compound	symmetry	system	method	remark	total hafnium spin population [electrons]	total oxygen spin population [electrons]	total tantalum spin population [electrons]
HfO2	Pca21	Ta on Hf's site, charge -1, spin 1, about C1 symmetry	r²SCAN on HSE06 geometries	the electron may be partly the host's own	0.22	0.51	1.27